Calculated properties

an extra Al atom in amorphous GeS2, charge +3, Fermi level at mid-gap, mean over cells' lowest sites; PBEsol on r2SCAN geometries (remark: not checked against measurements; a learned potential made the glass; charge or spin leaves the guest in some cells; the guest binds to a flaw of the glass in some cells); solution energy relative to bulk Al: 0.40 eV; solution energy relative to a free Al atom: -3.41 eV
bare wurtzite ZnO(10-10), reaction SiCl4 → SiCl3* + Cl* (dissociative adsorption), 1.34 nm² cell; HSE06-D3(BJ)//r2SCAN+rVV10 (remark: not checked against measurements); pre-reaction adsorption energy (negative = energetically favorable): -0.80 eV; ΔE_rxn (separated reactants → product): -2.83 eV; ΔE from isolated reactants to the product in its lowest-energy configuration found: -2.92 eV
splitting of adsorbed Ta(CH3)3Cl2 into adsorbed Ta(CH3)3Cl and one chlorine adatom on Al-terminated Al3Ta(110) with aluminum predeposited at an areal density of 17.2 atoms/nm², 1.4 nm² cell; RPBE//rev-vdW-DF2 (remark: the reactant is unbound in this method, so this means little); reaction barrier measured from the adsorbed reactant: 0.70 eV
orthorhombic Hf0.5Zr0.5O2(100) film on an amorphous Al2O3 substrate, Zr atom (bonded to 6 O at 2.12 to 2.29 Å; 2.1 Å from the defect's centre; 1.4 Å into the orthorhombic Hf0.5Zr0.5O2 from the interface) at an O vacancy (charge -1; spin moment 1 μB; at the interface) in a stack; PBEsol ΔSCF on HSE06 geometries (remark: atoms' shifts narrowly missed their lab check; one small model of the interface; the alloy is an ordered stand-in); initial-state part of the Zr 3d CLS referenced to the defect-free o-Hf0.5Zr0.5O2 mean line: -1.06 eV; final-state term of ΔEB(Zr 3d) relative to the mean EB inside defect-free orthorhombic Hf0.5Zr0.5O2: -0.73 eV
bare CoSi2(111), ending in a Si-Co-Si trilayer, Cl atom (bonded to Si of the surface; one of 2 alike) of reacted PCl3 (split into P (on Co and Si), 2 × Cl (on Si) and Cl (on Co and Si)), coverage 0.91 per nm²; PBEsol ΔSCF on r2SCAN+rVV10 geometries (remark: its lab check passed, but had no case like this; other products may be lower); Cl 2p3/2 BE (vs. EF, one-point calibration to experiment): 198.41 eV
interstitial C atom in the vicinity of the a-Al2O3/a-InGaZn4O7 interface, 1.8 Å into the amorphous InGaZn4O7 from interface 1, bonded to 3 O at charge +4, bonded to 1 O + 2 Zn at charge 0; TASK (remark: one site in one model; the glass itself may hold the carrier; not converged with the cell's size; its depth differs with its charge; the same calculation in HSE06 missed its lab check); (+4/+2) charge transition level above the a-InGaZn4O7 VBM: 1.37 eV
β-Si3N4(10-10) termination carrying 4.5 NH2 + 4.5 NH per nm², reacted HBr (split into Br (with no bond to the surface) and H (on N)), coverage 0.76 per nm²; r2SCAN on r2SCAN+rVV10 geometries (remark: other products may be lower); adsorbate-induced vacuum level shift relative to the adsorbate-free surface: 0.51 eV
bilayer of GaSe-type Ga2SSe (Se-Ga-Ga-S from the bottom) on SnS2 in AbC AccA stacking, sites lettered from the bottom, anions in capitals, strained to a common lattice; DFT-LDA (remark: not checked against measurements); van der Waals gap (distance between facing atomic planes): 2.953 Å; potential step (top vacuum minus bottom vacuum): -68.1 mV; interlayer shear mode (SM) frequency for rigid layers: 18.8 cm^-1; interlayer breathing mode frequency in the rigid-layer approximation: 31.4 cm^-1
Si(100)(2×1) with 0.5 ML OH and 0.5 ML H paired on each dimer, with OH confined to one side of the row, C atom (in a molecule with no bond to the surface; bonded to 3 H and N; one of 2 alike) of intact adsorbed HNMe2, coverage 0.85 per nm²; r2SCAN ΔSCF on r2SCAN+rVV10 geometries (remark: the surface is metastable, as it has a lower form); EB(C 1s) (adsorbate-free surface E_vac = 0, calibrated to one experimental line): 290.44 eV
ordered Ge0.25Si0.75 (P-4m2), point defect Pt_i, an ordered alloy, in the growth that favours it most, with chemical potentials relative to the elements of -1.38 eV for Pt; r2SCAN with HSE06 band edges (remark: a lower state may be missing; the defect may not keep this charge in a larger cell; not checked against measurements); formation energy at the VBM for charge state -1: 3.94 eV
3C-SiC (F-43m), interstitial Al, charge +3; r2SCAN + T-matrix (remark: not checked against measurements; the defect's scattering is probably a little low; a charged defect's resonance can depend on the cell's size); lowest resonant phonon-scattering frequency, sharp or broad, from the scattering phase shifts: 10 THz
initially bare amorphous HfO2, then with 15.1 HF per nm² added, recoil ejection of HfF3 from the surface, kick along the outward normal to the group HfF3 as a whole, which has 3 Hf-F bonds to the surface and whose Hf lies 1.54 Å below the highest atom, 1.19 nm² cell at 0 K; r2SCAN molecular dynamics (remark: not checked against measurements; it probably comes clear as an ion, and the cost of making it neutral is counted; may be off, as the trajectory didn't conserve energy well; a learned potential made the glass); estimated residual outward kinetic energy of HfF5 after escape, for a recoil energy of 14.88 eV: 0.44 eV
ordered Hf0.5Zr0.5O2 (Pc), Y_Hf-La_Zr pair, polar orthorhombic phase, Hf and Zr in alternate (001) planes, charge -1, spin 1/2, about C1 symmetry, nucleus: Y with 7 O at 2.19 to 2.31 Å, part of the defect, 4.5 Å from the atom with the most spin; hybrid DFT (HSE06) (remark: this charge is never the stable one); net spin within the atom's Voronoi cell: 0.000 electrons
amorphous gallium-zinc oxide (2:1 Ga:Zn), Ga atom (bonded to 5 O; to 4 O without the defect; 3.58 Å from the defect) at an O vacancy (charge +2; the missing O was bonded to 2 Ga and 1 Zn; nearest metals Ga at 1.9 Å, Ga at 2.2 Å, Zn at 2.5 Å, Ga at 3.4 Å and Ga at 3.5 Å); HSE06 on r2SCAN geometries (remark: such values missed their lab check; a learned potential made the glass); ⁷¹Ga C_Q: -16.8 MHz
gaseous AlH(OMe), name: hydrido(methoxo)aluminium; G0W0@ωB97X-D3(BJ)//ωB97X-D3(BJ) (remark: not checked against measurements); vertical ionization energy from occupied level 1 (counted from the HOMO, degenerate levels as one): 8.0 eV; vertical ionization energy from occupied level 2 (counted from the HOMO, degenerate levels as one): 11.1 eV; vertical ionization energy from occupied level 3 (counted from the HOMO, degenerate levels as one): 11.5 eV; vertical ionization energy from occupied level 4 (counted from the HOMO, degenerate levels as one): 12.1 eV; vertical ionization energy from occupied level 5 (counted from the HOMO, degenerate levels as one): 12.9 eV; vertical ionization energy from occupied level 6 (counted from the HOMO, degenerate levels as one): 15.5 eV
one V atom on a free-standing 1H-WSe2 sheet with an O impurity on one Se site of the upper surface, where it lands from above; r2SCAN+rVV10 (remark: this method missed its lab check); z (mid-plane of the sheet = 0): 2.79 Å
amorphous InGaZnO4 with 6.9 OH/nm², gain peak (mostly the Si-H stretch of SiH2 bonded to two O; the higher in wavenumber of 2 such) in the infrared difference spectrum (after less before, reacting groups only, field normal to the surface, 20 cm-1 line width) of the step O-H* + O-SiH2(NEt2)* → (O)2SiH2* + HNEt2 (earlier: SiH2(NEt2)2 binds at O-H and loses NEt2 as HNEt2), 1.2 nm² cell; r2SCAN+rVV10 (remark: not checked against measurements; one small patch, and a learned potential made the glass; the product may have lower forms); IR intensity increase ΔI per cell, as one line of the same peak height: 110 km/mol
an N dangling bond (backed by three Ga) with added F near the interface of Al2O3 on GaN(0001), 1.2 Å into the GaN from interface 2, the N face, (000-1), of GaN against Al2O3; hybrid DFT (HSE06) (remark: one site in one model; the site was built around H, so may be tight; a lower structure may be missing; the passivant doesn't stay bonded at the defect; the defect moves or rebonds away from this site; its depth differs with its charge; not checked against measurements); detachment energy of fluorine as a free atom, with the charge state staying at -1: 3.01 eV; F binding energy relative to the gas-phase atom (positive when bound, EF midway between the VBM and CBM of GaN): 3.01 eV; F removal energy referenced to the free atom at EF = Ev + Eg of GaN (positive if bound): 4.54 eV
amorphous gallium-zinc oxide (1:5 Ga:Zn), Zn atom (bonded to 4 O; 3.35 Å from the defect) at an O vacancy holding two H (charge 0; as two H on metals; the missing O was bonded to 2 Ga and 1 Zn; nearest metals Ga at 1.8 Å, Zn at 2.0 Å, Ga at 2.8 Å, Zn at 3.2 Å and Zn at 3.3 Å); DFT (r2SCAN) (remark: not checked against measurements; a learned potential made the glass; includes a lasting rearrangement of the glass; with the core hole its sign may differ); initial-state Zn 1s binding energy relative to the average for zinc in the defect-free film: -0.08 eV; initial-state Zn 1s core-level binding energy shift relative to the same atom in the defect-free structure: -0.08 eV
reaction 9 Cu(acac)2(g) + 18 [Al(CH3)2Cl]2(g) → Cu9Al4(s) + 18 Al(acac)Cl2(g) + 14 Al(CH3)3(g) + 30 CH3(g), acac: acetylacetonate; optB88-vdW//rev-vdW-DF2 (remark: this method missed its lab check, putting depositions too far uphill); reaction energy (electronic): 30.19 eV; Gibbs reaction energy at 200 °C, all gases at 1 bar each: 2.08 eV; Gibbs reaction energy at 300 °C, all gases at 1 bar each: -3.02 eV; Gibbs reaction energy at 400 °C, all gases at 1 bar each: -8.03 eV
amorphous gallium-zinc oxide (5:1 Ga:Zn), Ga atom (with a share of the trapped electrons; neighbours O at 1.87, 1.99 and 2.01 Å; nearest metal Ga at 2.53 Å; 1.18 Å from the defect) at an O vacancy with one H 2.0 Å away (charge -1; as H on metal; the missing O was bonded to 3 Ga; the metals nearest to the vacant site are Ga at 1.2 Å, Ga at 1.5 Å, Ga at 2.9 Å, Ga at 3.3 Å and Ga at 3.5 Å); LAK ΔSCF on r2SCAN geometries (remark: not checked against measurements; a learned potential made the glass; metals trap two of the electrons; includes a lasting rearrangement of the glass; without the cell's charged background, about 0.2 eV higher per unit of positive charge); EB(Ga 2p) − ⟨EB(Ga 2p, defect-free film)⟩: -0.33 eV
the reaction Al(CH3)Cl2* → AlCl2* + CH3* on Al-terminated Ni2Al3(10-11); harmonic transition-state theory on r2SCAN+rVV10//rev-vdW-DF2 (remark: the same calculation in rev-vdW-DF2 missed its lab check on barriers); log10 of the forward rate coefficient in s⁻¹ at 200 °C: 5.1; log10 of the forward rate coefficient in s⁻¹ at 300 °C: 6.3; log10 of the forward rate coefficient in s⁻¹ at 400 °C: 7.2; log10 of the site-normalized backward rate constant in s⁻¹ at unit coverages, 300 °C: 9.5; log10 γ at 300 °C, γ = reaction probability per gas-surface collision: 0.0
the gas-phase protolysis PtF5I + HI → PtF4I2 + HF; ωB97X-D3(BJ); reacting Pt-F bond length in reactant 1: 1.87 Å; Mayer bond order of the reacting Pt-F bond in the first reactant: 0.84; Hirshfeld charge q_Pt in reactant 1: 0.81 e; length of the reacting H–I bond in the second reactant: 1.61 Å; Mayer bond order in reactant 2 of the H–I bond involved in the reaction: 0.99
clean (110) surface of molybdenum, O atom (bonded to C) of intact adsorbed Co(CO)3(NO), coverage 0.89 per nm²; PBEsol ΔSCF on r2SCAN+rVV10 geometries (remark: its lab check passed, but had no case like this; a charge-transfer final state, so the main line may lie higher); O 1s BE (vs. EF, one-point calibration to experiment): 532.45 eV